| compound | symmetry | case | functional | remark | isotropic hyperfine parameter a for ⁴⁷Ti [MHz] |
|---|---|---|---|---|---|
| rutile TiO2 | P4_2/mnm | fluorine–fluorine complex (F(O)–F(O)), charge +1, spin 1/2, about C1 symmetry, nucleus: Ti with 6 O at 2.01 to 2.04 Å, with the most spin | r2SCAN on HSE06 geometries | hardly checked against measurements for such a metal; this charge is never the stable one; much of the isotropic part may be the PAW potential's error; the orbital term is left out, and may be large; in a test radical the isotropic part was over 25% off the all-electron value | 8.74 |